DD-PBE0 on HSE06 geometries gives an Au substitutional next to a Se substitutional in Si (0 charge state, S = 1/2, symmetry close to Cs) (remark: sensitive to the k-mesh) a N↑ − N↓ summed over all Au atoms of 0.19 electrons, a N↑ − N↓ summed over all Se atoms of 0.01 electrons and a N↑ − N↓ summed over all Si atoms of 0.80 electrons.
r²SCAN on HSE06 geometries gives an As-for-Si substitution next to a S-for-O substitution in low quartz (SiO2) (charge 0, spin 1/2, about C1 symmetry, nucleus: O with 1 Si at 1.63 Å and 1 As at 1.75 Å, 3.2 Å from the atom with the most spin) (remark: in a test radical the isotropic part was over 25% off the all-electron value) a Fermi contact hyperfine coupling a_iso of ¹⁷O of -26.7 MHz and a ¹⁷O anisotropic hfi parameter (A∥ − a)/2 of -5.20 MHz.
DFT (r2SCAN) gives Mg in place of Hf in a stack of (010) monoclinic HfO2 between (110) Mo electrodes (2.8 angstrom from the electrode's outer atomic plane at interface no. 1, bonding partners 1 Mo and 5 O, 9.4×10¹³ per square centimetre) (remark: one site in one model; includes another atom's leaving its site) a change in the electrode's Bader electron count caused by the defect of -0.67, a d(Mg–O), shortest bond of the Mg atom of 1.970 angstrom and a Bader charge on Mg of 1.72 e.
HSE06 ΔSCF on r²SCAN+rVV10 geometries predicts that a Cl atom (bonded to Cl, and to N and Hf of the surface) of intact adsorbed Cl2 on HfO2(001) (monoclinic, aminated, 3.8 bridging NH2 + 3.8 bridging OH per nm²) (0.95 nm⁻² coverage) (remark: not checked against measurements; the surface is metastable, as it has a lower form; at best metastable, as a reacted form is lower; a bond of the surface opens; less sure, as electrons probably drifted into a level that the hole pulls down) has a Cl 2p3/2 BE shift (reference: Cl attached to Cl in Cl2 vapor) of -3.39 eV.
DFT (PBEsol) predicts that ScN (Fm-3m) (under [111] uniaxial tensile stress) (remark: not checked against measurements; in r2SCAN an instability sets in before the peak) has a nominal tensile strain at the stress maximum of 37.5 %.
HSE06 on r²SCAN geometries gives an O atom (bonded to 3 Ga; 3.12 Å from the defect) at interstitial H (charge +1; as a hydroxyl; nearest metals Ga at 2.5 Å, Ga at 2.5 Å, Ga at 2.7 Å, Ga at 2.9 Å and Ga at 3.1 Å) in amorphous Ga2O3 (remark: such values missed their lab check; a learned potential made the glass) an oxygen-17 quadrupolar coupling C_Q of 6.04 MHz.
DFT (r2SCAN) gives Ru interstitial in a-Y2O3 (charge state q = 0, arithmetic mean over cells) (remark: not checked against measurements; a learned potential made the glass; an electronic state is unsure; a lower path may be missing) a diffusion barrier for 10 Å of travel starting at the global-minimum site of 2.95 eV.
DD-PBE0 on HSE06 geometries gives a Fe-for-Ga substitution next to a Ge-for-Ga substitution in GaN (charge 0, spin 2, about C1 symmetry, nucleus: Ga with 4 N at 1.90 to 2.00 Å, 3.17 Å from the atom with the most spin) (remark: the isotropic part lacks core polarization) a gallium-69 contact hyperfine constant of 8.85 MHz and a Ga-69 dipolar hyperfine constant A_dip (A∥ = A_iso + 2A_dip) of 0.56 MHz.
rev-vdW-DF2 predicts that AlH2Cl adsorbed on Al/Cu-terminated θ-CuAl2(101) (remark: this method missed its lab check) has an energy of adsorption (negative = exothermic) of -1.51 eV and a formation energy relative to Al(s), HCl(g) and H2(g) of -1.69 eV.
DFT (r2SCAN) predicts that an additional O atom in a-ZrB2 (averaged over cells, highest saddle of the easiest percolating path) (remark: a learned potential made the glass) has a first-neighbour distance of O of 1.45 angstrom and a coordination of O of 3.7.
r²SCAN+rVV10 gives an O vacancy with added F near the interface of amorphous HfO2 on monolayer WS2 (at a depth of 1.1 Å in amorphous HfO2 from interface 1) (remark: one site in one model; not checked against measurements) a F binding energy at fixed charge state q = +1 (free-atom reference, positive = bound) of 7.28 eV.
optB88-vdW on rev-vdW-DF2 geometries predicts that an ordered monolayer of the phosphonic acid C10H6F17O3P (R-PO(OH)2 → RPO3* + H2, R = 1H,1H,2H,2H-perfluorodecyl) on pristine (110) facet of Ta (coverage 3.26 molecules nm⁻², 1 per surface cell) (remark: not checked against measurements) has a reaction energy per molecule relative to the uncoated surface and gas-phase molecules (negative = favorable) of -5.38 eV.
LAK on r²SCAN geometries predicts that a Ga atom (bonded to 4 O; 3.04 Å from the defect) at interstitial H (charge -1; as H on metal; nearest metals Ga at 1.6 Å, Zn at 1.9 Å, Ga at 3.0 Å, Ga at 3.3 Å and Ga at 3.6 Å) in amorphous ternary oxide containing gallium and zinc in a mole ratio of 2 to 1 (remark: such values missed their lab check; a learned potential made the glass; usually not the lowest form at this charge; includes a lasting rearrangement of the glass) has a C_Q(⁷¹Ga) of -12.6 MHz.
r²SCAN+rVV10//rev-vdW-DF2 gives HI on F/Mo(110) at an F precoverage of 10.7 atoms/nm² (supercell area of 1.12 nm²) (remark: the same calculation in rev-vdW-DF2 missed its lab check on clean surfaces; an adsorbed state may be short-lived; the layer has a lower arrangement that the search missed) an energy of adsorption (negative = exothermic) of -0.66 eV and an adsorption energy penalty vs. the clean surface (positive = weaker binding) of 0.34 eV.
r²SCAN ΔSCF gives an O atom (bonded to 1 Si at 1.62 Å and 1 La at 2.20 Å with an angle of 149°; bonded to the added La; 3.7 Å into the amorphous SiO2 from the electrode's outer plane) at La on Si's site (2.9 Å into the amorphous SiO2 from the electrode's outer plane) in a stack of sandwich of non-crystalline SiO2 between TiN(001) slabs (oxygen content raised by 1.7 atoms per nm²) (remark: atoms' shifts narrowly missed their lab check; one small model of the interface; atoms move off their sites; the oxide's binding energies are probably too high) an O 1s XPS peak position in binding energy (E_F = 0, calibrated to one measured peak) of 530.61 eV.
r²SCAN on HSE06 geometries predicts that a N-for-O substitution next to a Si-for-Ge substitution in rutile GeO2 (P4_2/mnm) (charge 0, spin 1/2, about C2v symmetry, nucleus: Si with 5 O at 1.80 to 1.81 Å and 1 N at 1.89 Å, part of the defect, 1.89 Å from the atom with the most spin) (remark: the isotropic part lacks core polarization) has a ²⁹Si a_iso of 28.6 MHz and a ²⁹Si anisotropic HFCC A_aniso (A∥ = A_iso + 2A_aniso) of -0.17 MHz.
DFT (r2SCAN) gives an O atom (bonded to 4 In; 3.86 Å from the defect) at an O vacancy (charge 0; the missing O was bonded to 4 In; nearest metals In at 1.7 Å, In at 2.2 Å, In at 2.3 Å, In at 2.6 Å and In at 3.8 Å) in amorphous In2O3 (remark: not checked against measurements; a learned potential made the glass; it may ionize in a larger cell; includes a lasting rearrangement of the glass; with the core hole its sign may differ) an O 1s BE shift (initial state only) vs. mean O BE of the defect-free film of 0.25 eV and a defect-induced initial-state shift in the O 1s binding energy of the same atom of -0.05 eV.
optB88-vdW//rev-vdW-DF2 gives the reaction Ru(C2H5)Cp(CO)2* → Ru(C2H4)Cp(CO)2* + H* on Ru(10-15) precovered with 11.8 H per nm² (supercell area of 1.69 nm²) (remark: the same calculation in rev-vdW-DF2 missed its lab check on clean surfaces' barriers; the barrier may be too high, as the path starts above the reactants' lowest state) an activation energy from the adsorbed reactant of 1.45 eV and an energy of the activated complex relative to the reactant in the gas phase of -0.45 eV.
rev-vdW-DF2//r²SCAN+rVV10 gives the reaction Ti* + 4 iPrOH(g) → Ti vacancy holding 4 H + Ti(OiPr)4(g) at a top Ti atom (originally bonded to 5 O) on (110) face of rutile TiO2 without adsorbates (1.15 nm² supercell) (remark: r2SCAN+rVV10 missed its lab check on which materials etch; sensitive to the slab's thickness) an overall reaction energy per removed atom of -1.03 eV.
DFT (r2SCAN) predicts that an In atom (bonded to 6 O at 2.11 to 2.64 Å) in amorphous In-Ga-Zn oxide (In:Ga:Zn = 3:2:1) (defect-free, quenched sample 3) (remark: such values missed their lab check, which had only other elements; a learned potential made the glass) has a C_Q (e²qQ/h) of ¹¹⁵In of 268 MHz and an EFG tensor asymmetry of 0.87.
r²SCAN ΔSCF on r²SCAN+rVV10 geometries gives a C atom (bonded to 3 H and N, and to Ti of the surface; one of 2 alike) of intact adsorbed Ta(NMe2)5 on TiSi2(001) (Strukturbericht C54, clean surface) (0.64 nm⁻² coverage) (remark: not checked against measurements; the thin slab distorts; the surface is metastable, as it has a lower form; at best metastable, as a reacted form is lower) a C 1s binding energy plus the adsorbate-free surface's work function, minus the 1s binding energy of C bonded to 3 H and N in gas-phase Ta(NMe2)5 of -1.01 eV, an initial-state part of the C 1s shift (relative to C bonded to 3 H and N in gaseous Ta(NMe2)5, after adding the adsorbate-free surface's work function) of 1.19 eV and a final-state (screening) part of the C 1s shift (relative to C bonded to 3 H and N in gaseous Ta(NMe2)5, after adding the adsorbate-free surface's work function) of -2.20 eV.
HSE06+D3(BJ) predicts that an S vacancy with added F near the interface of amorphous HfO2 on monolayer MoS2 (d = 1.5 Å from interface 1 into ML MoS2) (remark: one site in one model; not checked against measurements) has a reaction energy for passivation exchanging atoms with gas-phase F2, Fermi level at mid-gap of monolayer MoS2, exothermic negative of -3.77 eV and a passivation reaction energy (negative if exothermic) from HF, releasing 1/2 H2 (Fermi level at mid-gap of monolayer MoS2) of -0.87 eV.
HSE06 on r²SCAN+rVV10 geometries predicts that polar orthorhombic (Pca21) ZrO2 with Ba on 6.25% of the cation sites and Nb on 12.5% of the cation sites (fully relaxed, one Zr26Nb4Ba2O64 SQS, uniform shift-across (SA) switching path through Pbcm, O passing through the cation planes) (remark: not checked against measurements) has a switching barrier E_b of 92.6 meV per formula unit.
ωB97M-V//r²SCAN+rVV10 predicts that HBr on (111)-oriented diamond with a single hydrogen atom bonded to every surface carbon (molecular adsorption, coverage 1.14 nm⁻²) (remark: not checked against measurements) has an adsorption energy, defined as E(adsorbate/surface) − E(surface) − E(free adsorbate) of -0.16 eV.
DFT (r2SCAN) gives Sn interstitial in a-ZrO2 (charge state +1, ground-state site in each structural model, averaged over models) (remark: this method missed its lab check; a learned potential made the glass; charge or spin leaves the guest in some cells) a shortest interatomic distance from Sn of 2.12 angstrom.
r²SCAN on HSE06 geometries predicts that an Y-for-Zr substitution in ordered Hf0.5Zr0.5O2 (Pc) (polar orthorhombic phase, Hf and Zr in alternate (001) planes, charge 0, spin 1/2, about C1 symmetry, nucleus: Hf with 7 O at 2.09 to 2.24 Å, 2.11 Å from the atom with the most spin) (remark: a lower, rearranged state exists; the isotropic part lacks core polarization) has an isotropic component of the ¹⁷⁷Hf hyperfine tensor of -18.0 MHz and a ¹⁷⁷Hf anisotropic hyperfine parameter b (A∥ = a + 2b) of -0.54 MHz.
B2GP-PLYP-D3(BJ)//ωB97X-D3(BJ) predicts that the gas-phase dissociation PtMe3(NH2) → PtMe3 + NH2 (remark: not checked against measurements) has a BDE at 0 K of 2.64 eV.
DD-r²SCAN predicts that an As-for-Se substitution in ZnSe (lowest-energy configuration for each charge state) (remark: not checked against measurements) has a charge-state -1 relaxation volume, Fermi level pinned to the valence band edge of 0.2 Å³, a trace of the relaxation volume tensor for q = -1, E_F at the CBM of -11.0 Å³, a strain derivative of the defect formation energy, dE_f/dε, for biaxial tension in the (001) plane, q = -1, E_F at the VBM of -1 meV/% and a strain derivative of the defect formation energy under uniaxial tension along [110], charge state -1, Fermi level at the VBM of 0 meV/%.
rev-vdW-DF2 gives W-site P in free-standing 2H-WSe2 single layer (remark: a lower bound, as the guest's own compounds aren't counted; not checked against measurements) an E_f(q=0) under W-rich conditions with black P as the P reference of 4.03 eV and an E_f(q=0) under Se-rich conditions with black P as the P reference of 2.55 eV.
HSE06 on r²SCAN geometries gives an O atom (bonded to 3 In and 1 Ga; 3.97 Å from the defect) at interstitial H (charge -1; as H on metal; nearest metals In at 1.8 Å, In at 2.1 Å, In at 3.1 Å, Ga at 3.3 Å and Ga at 3.3 Å) in amorphous In-Ga oxide (In:Ga = 1:1) (remark: such values missed their lab check; a learned potential made the glass; usually not the lowest form at this charge; includes a lasting rearrangement of the glass) an oxygen-17 quadrupolar coupling C_Q of 2.74 MHz.
optB88-vdW//rev-vdW-DF2 predicts that the reaction Ni(Me-amd)2* + O* → Ni(Me-amd)* + CH3NC(CH3)(O)NCH3* on Ni(111) (Me-amd: N,N'-dimethylacetamidinate) (remark: the same calculation in rev-vdW-DF2 missed its lab check; only an estimate, as no saddle converged) has an energy barrier measured from the isolated adsorbed reactants of 2.68 eV.
DFT (PBEsol) gives silver diffusion along the CSL heterointerface of Cu(111) and β-phase Si3N4(0001) (commensurate 9:1 interface supercell, rotated 0°, Si3N4 strained -0.3%/-0.3%) (remark: the same calculation in r2SCAN missed its lab check; an idealized interface; may depend on the cell's width) a change in diffusion activation energy from bulk to boundary (direction of lowest activation energy) of -0.23 eV and a segregation-corrected activation energy difference, Q_gb + E_seg − Q_bulk (easiest direction) of -0.50 eV.